First-principles data

With rev-vdW-DF2 on r2SCAN+rVV10 geometries, we obtain for the reaction In-O + NH3 → In-NH2 + H-O of one molecule with one In-O bond in amorphous In2O3 (at one 2.1 Å bond picked for a low transition state, with the attacked In bonded to 5 O, and the leaving O to 4 In at angles of 109°, 122° and 123° to the bond) (remark: barely checked against measurements; a learned potential made the glass; other bonds change too; probably about 0.2 eV too low, to judge by coupled cluster on molecules; the search is unsure in glasses with a metal; leaves out any barrier to the bond's final parting; includes a lasting rearrangement of the glass) a TS energy (relative to the isolated molecule and bare glass) of 1.20 eV.
With HSE06-D3(BJ)//r2SCAN+rVV10, we obtain for the reaction SiH2(g) + H* → SiH3* (insertion in a surface bond) at a surface N atom on InN(000-1) with adsorbed H (3/4 ML H, 1.30 nm² supercell) (remark: not checked against measurements; a higher saddle may lie on the way; a lower path may exist; a structure isn't fully relaxed) a TS energy vs. separated reactants of -0.04 eV.
With HSE06-D3(BJ)//r2SCAN+rVV10, we obtain for the reaction O-Co(C5H5)* + H2S → O-Co(SH)* + CpH (co-reactant's ligand exchange; following O-H* + CoCp2 → O-Co(C5H5)* + CpH; the grafted Co is bonded to one O and one OH of the surface) on hydroxylated α-cristobalite SiO2(101) with 4.9 single silanols per nm² (A = 1.63 nm² per surface cell) (remark: r2SCAN+rVV10 missed its lab check on barriers; a higher saddle may lie on the way; a spin crossing wasn't calculated; its electronic state is in doubt; the reference surface isn't in its lowest form) a TS energy vs. separated reactants of 0.14 eV.
Calculations on the reaction Si-Si + HCl → Si-Cl + H-Si of one molecule with one Si-Si bond in amorphous H12Si108 (a-Si:H, 10 at.% H) (at one representative 2.41 Å bond, attacked Si coordinated to 4 Si, leaving Si coordinated to 4 Si at 90°, 107° and 118° to that bond) with r2SCAN+rVV10 (remark: barely checked against measurements; a learned potential made the glass; other bonds change too; some cells of the glass have a lower form; probably about 0.2 eV too low, to judge by coupled cluster on molecules; the highest of 2 saddles) yield a TS energy (relative to the isolated molecule and bare glass) of 0.53 eV.
With PBE0-D3(BJ) on r2SCAN+rVV10 geometries, we obtain for the reaction B-N + CH3OH → B-OCH3 + H-N of one molecule with one B-N bond in amorphous SiBCN with 8% H (modelled as Si28B24N54C8H10) (at one 1.46 Å bond picked for a low transition state, with the attacked B bonded to 2 N and 1 C, and the leaving N to 1 B and 2 Si at angles of 109° and 114° to the bond) (remark: barely checked against measurements; the glass is a bond-switching model; this glass's gap and easiest reactions may be those of defects; probably about 0.2 eV too low, to judge by coupled cluster on molecules; the attacked bond doesn't fully break) a TS energy (relative to the isolated molecule and bare glass) of -0.04 eV and a reaction barrier measured from the molecule's most stable state beside the bond of 0.71 eV.
Calculations on the reaction Si-N + H2 → Si-H + H-N of one molecule with one Si-N bond in amorphous-phase Hf2Si2O5N2 (for one 1.78 Å Si–N linkage singled out for a low-lying reaction product, its attacked Si joined to 3 O and 1 N and its outgoing N bridging 3 Si at 116° and 120° to the linkage) with rev-vdW-DF2 on r2SCAN+rVV10 geometries (remark: barely checked against measurements; a learned potential made the glass; probably about 0.2 eV too low, to judge by coupled cluster on molecules; the search is unsure in glasses with a metal) yield a TS energy (relative to the isolated molecule and bare glass) of 1.52 eV and a reaction barrier measured from the molecule's most stable state beside the bond of 1.09 eV.
Calculations on the ligand transfer F* + TiCl4 → Cl* + TiFCl3, which hands Cl to a top Hf atom (originally bonded to 5 F and 3 O; already with 2 Cl in place of as many F; already 2.8 Å from its original site) on fluorinated monoclinic HfO2(-111), with 18.3 F per nm² (1.31 nm² cell) with rev-vdW-DF2//r2SCAN+rVV10 (remark: r2SCAN+rVV10 missed its lab check on barriers; a higher saddle may lie on the way; a lower path may exist; the barrier may be largely the molecule's release from another site; the starting surface has a lower form; the surface is metastable, as it has a lower form) yield an E_TS relative to the separated reactants of 0.69 eV and a reverse barrier height referenced to an intermediate of 0.00 eV.
With rev-vdW-DF2 on r2SCAN+rVV10 geometries, we obtain for the reaction S-S + NH3 → S-NH2 + H-S of one molecule with one S-S bond in amorphous-phase GeS2 (at one 2.05 Å bond picked for a low transition state and for a low product, with the attacked S bonded to 1 S and 1 Ge, and the leaving S to 1 S and 1 Ge at an angle of 104° to the bond) (remark: barely checked against measurements; a learned potential made the glass; other bonds change too; probably about 0.2 eV too low, to judge by coupled cluster on molecules) a TS energy (relative to the isolated molecule and bare glass) of 0.51 eV.
Calculations on the reaction Al-O + H2 → Al-H + H-O of one molecule with one Al-O bond in amorphous-phase Zr2Al2O7 (single typical site, bond length 1.83 Å, target Al coordination: 5 O, leaving O coordination: 2 Al and 1 Zr, angles to the bond at O: 105°, 152°) with r2SCAN on r2SCAN+rVV10 geometries (remark: barely checked against measurements; a learned potential made the glass; other bonds change too; probably about 0.2 eV too low, to judge by coupled cluster on molecules; the search is unsure in glasses with a metal) yield a TS energy (relative to the isolated molecule and bare glass) of 2.20 eV and a reaction barrier measured from the molecule's most stable state beside the bond of 1.48 eV.
With r2SCAN on r2SCAN+rVV10 geometries, we obtain for the reaction Si-O + H2S → Si-SH + H-O of one molecule with one Si-O bond in amorphous SiOCN with 11% H (modelled as Si40O40N18C10H14) (at one 1.66 Å bond picked as typical, with the attacked Si bonded to 2 O, 1 N and 1 C, and the leaving O to 2 Si at an angle of 120° to the bond) (remark: barely checked against measurements; the glass is a bond-switching model; probably about 0.2 eV too low, to judge by coupled cluster on molecules; the attacked bond doesn't fully break) a TS energy (relative to the isolated molecule and bare glass) of 2.86 eV and a reaction barrier measured from the molecule's most stable state beside the bond of 2.49 eV.
With r2SCAN+rVV10, we obtain for the reaction Si-N + H2S → Si-SH + H-N of one molecule with one Si-N bond in amorphous-phase Si2N2O (one representative bond, length 1.69 Å, reacting Si center with 3 N and 1 O neighbors, departing N with 3 Si at 121° and 139° relative to the bond) (remark: barely checked against measurements; a learned potential made the glass; other bonds change too; probably about 0.2 eV too low, to judge by coupled cluster on molecules; the attacked bond doesn't fully break) a TS energy (relative to the isolated molecule and bare glass) of 3.39 eV and a reaction barrier measured from the molecule's most stable state beside the bond of 0.57 eV.
Calculations on the reaction Nb-O + H2S → Nb-SH + H-O of one molecule with one Nb-O bond in amorphous Nb2O5 (at one 1.83 Å bond picked for a low product, with the attacked Nb bonded to 5 O, and the leaving O to 2 Nb at an angle of 109° to the bond) with r2SCAN+rVV10 (remark: barely checked against measurements; a learned potential made the glass; probably about 0.2 eV too low, to judge by coupled cluster on molecules; the search is unsure in glasses with a metal; the attacked bond doesn't fully break) yield a TS energy (relative to the isolated molecule and bare glass) of 0.21 eV and a reaction barrier measured from the molecule's most stable state beside the bond of 0.46 eV.
With r2SCAN+rVV10, we obtain for the etch step I(g) → I (on its neighbour Si), with the surface's Si-Si (the named bond) parted, and Si-H formed (the first reaction of I• near the Si-Si dimer bond of (*Si)2(*SiH)SiI) on silicon (100)-(2×1) with a single hydrogen on each dimer atom (surface area of 1.18 nm² per cell) (remark: this method missed its lab check on barriers; a barrierless path may exist; another bond may react more easily; semilocal DFT tends to lower or remove radicals' barriers; the etchant has already bound at the start; the saddle may be that of another motion; without the halogen atom's spin-orbit coupling) an E_TS relative to the separated reactants of -0.54 eV.
With RPBE//r2SCAN+rVV10, we obtain for the etch step (*N)2SnF2 + HF(g) + H2O(g) → (*N)SnF3···*NH + H2O(g) (HF adding across the Sn-N back bond, with H2O as the proton's relay; once the site has reacted with 1 HF; Sn in place of the reacting Si atom; the site also has a dative bond to *NH2) on (0001)-oriented β-Si3N4 covered by NH2 and NH species at respective areal densities of 6.0 and 6.0 per nm² (simulation cell of 1.50 nm²) (remark: r2SCAN+rVV10 missed its lab check on barriers) an E_TS (relative to separated reactants) of 0.32 eV, an E(TS) − E(adsorbed products) of 0.79 eV and a ΔE_overall (maximum of later-state minus earlier-state energy, incl. desorption) of 0.95 eV.
With HSE06-D3(BJ)//r2SCAN+rVV10, we obtain for the etch step O3(g) → O (on 1 S) + O2 (near the surface, with no covalent bond to it) (O3 breaking its O-O bond) on monolayer MoS2 (1.40 nm² cell) (remark: not checked against measurements; a spin crossing wasn't calculated) an E_TS relative to the separated reactants of 0.69 eV.
With RPBE//r2SCAN+rVV10, we obtain for the reaction SiH2(g) + H* → SiH3* (insertion in a surface bond) at a surface N atom on H-covered GaN(000-1) (H on three top atoms in four, 1.05 nm² cell) (remark: not checked against measurements; a structure isn't fully relaxed) a TS energy vs. separated reactants of 0.74 eV.